Mn₂O(PO₄) [Pnma] by r²SCAN+U -> hole effective mass along a 1.5 m_e, hole mass along the b-axis 2.3 m_e, effective mass of holes in the c direction 7.0 m_e
AgMgCrF6 [P-31c] by r²SCAN+U -> me* (∥ ab) 10 m_e, electron mass parallel to the c-axis 5.4 m_e
FrRb₄F₅ [C2/m] by r²SCAN shifted to the HSE06 gap -> direct absorption edge (α = 1 μm⁻¹) 7.40 eV, theoretical absorption onset relative to the band gap 0.25 eV, direct absorption edge (α = 10 μm⁻¹) 8.24 eV, direct optical absorption coefficient α at λ = 589 nm 0.00 per μm, ideal solar cell efficiency η (thickness L = 0.5 μm, direct absorption) 0.0 %
La₂Y₃Se₄ [Immm] by HSE -> theoretical bandgap energy 0.00 eV